Calculated properties

Calculations on a bilayer of α-In2Se3-type Al2Te3 (fourfold side up) on α-In2Se3-type Al2Te3 (fourfold side down) sliding from AbBcA BcAaB to AbBcA CaBbC stacking (sites labeled bottom to top, uppercase for anions and lowercase for cations) with r2SCAN+rVV10 (remark: not checked against measurements; a change to the β form may be easier than sliding) yield a sliding barrier (out of AbBcA BcAaB stacking) of 23.59 meV per unit cell, a sliding barrier per area (out of AbBcA BcAaB stacking) of 1.633 meV/Å² and a sliding barrier (out of AbBcA CaBbC stacking) of 13.32 meV per unit cell. Calculations on antimony-doped cubic SrTiO3 (space group Pm-3m), 3.7% Ti-site substitution, 6.2×10²⁰ cm⁻³ (non-SOC calculation, ordered array of neutral impurities, host at its undoped r2SCAN lattice constants) with TASK on r2SCAN geometries (remark: the same calculation in HSE06 missed its lab check; forms that distort the whole host were lower) yield a Fermi level with the valence band maximum set to zero of 2.925 eV, an electron optical effective mass of 0.754 m0 and an unscreened plasma frequency of 1.07 eV. With ωB97M-V/SMD//B3LYP-D4, we obtain for the aqueous cleavage of the Ge-O bond of Ge(OH)3-OGe(OH)3 (a cluster model of GeO2) by OH⁻ (1 further explicit water, etchant at 1 mol/L, associative path) (remark: this method missed its lab check; the change with temperature is unreliable; with so few waters the barrier may be far off) a Gibbs free energy barrier at 80 °C (largest rise from the reactants or any preceding minimum) of 36.9 kJ mol⁻¹ and a log10 of the pseudo-first-order Eyring rate constant per bond in s⁻¹ at 80 °C and 1 mol/L etchant of 7.4. With r2SCAN+rVV10, we obtain for the reaction O-H* + BCl3 + NMe3 → O-BCl2* + NMe3·HCl (first ligand exchange) on α-cristobalite SiO2(101) slab with 4.9 single Si–OH groups per square nanometer of surface (calculated in a cell of 1.63 square nanometers) a zero-point correction to the co-adsorption energy of both molecules before reaction of 0.17 eV. Calculations on the gas-phase dissociative electron attachment e⁻ + SnCl2(PMe3) → SnCl(PMe3)⁻ (as loosely held pieces) + Cl with CCSD(T)//ωB97X-D3(BJ) (remark: not checked against measurements; a ground state's spin is unsure) yield a thermodynamic threshold energy at 0 K of 3.29 eV. Calculations on a Ga dangling bond (backed by three N) with added NH2 near the interface of Al2SiO5 on GaN(0001) (interface 1 (Al2SiO5 on Ga-polar GaN(0001)), 0.8 Å into the GaN) with HSE06 hybrid DFT (remark: one site in one model; the site was built around H, so may be tight; a lower structure may be missing; the passivant also bonds to other atoms; its depth differs with its charge; not checked against measurements) yield an energy released on binding a free NH2 radical (positive if bound), charge 0 throughout of 2.74 eV, a binding energy (positive if bound) relative to a free NH2 radical, Fermi level at mid-gap of GaN of 1.42 eV and a NH2 binding energy (positive = bound), free-radical reference, Fermi level at the bottom of the GaN conduction band of 2.74 eV. Calculations on a bilayer of PtSSe (S-Pt-Se from the bottom) in AbC BaC stacking (sites labeled bottom to top, uppercase for anions and lowercase for cations) with HSE06 on r2SCAN+rVV10 geometries (remark: not checked against measurements) yield a valence band edge Ev relative to the upper vacuum level (at fractional position 0.23 along the line from Γ to K) of -5.367 eV, a layer-resolved VBM weight (layer 1, numbered bottom to top) of 55 %, a layer-resolved VBM weight (layer 2, numbered bottom to top) of 45 %, a conduction band edge position Ec relative to the upper vacuum level, at 0.50 of the way from the zone center to M of -3.930 eV, a proportion of the conduction-band-edge state localised in layer 1 from the bottom of 20 % and a proportion of the conduction-band-edge state localised in layer 2 from the bottom of 80 %. With HISS, we obtain for the point defect Zn_Si in 3C-SiC in F-43m (total spin moment of 1 μB in the -1 charge state and 0 μB in the -2 charge state) (remark: such values missed their lab check) a reorganization energy in charge state -1, from the optimized geometry of charge state -2 of 0.44 eV, a Huang–Rhys factor S for relaxation in charge state -1 from the geometry of charge state -2 of 9.0, an effective vibrational energy ħΩ of the charge -1 state along the -1/-2 configuration coordinate of 43 meV, a reorganization energy in charge state -2, from the optimized geometry of charge state -1 of 0.53 eV, a Huang–Rhys factor S for relaxation in charge state -2 from the geometry of charge state -1 of 9.4 and an effective vibrational energy ħΩ of the charge -2 state along the -1/-2 configuration coordinate of 51 meV.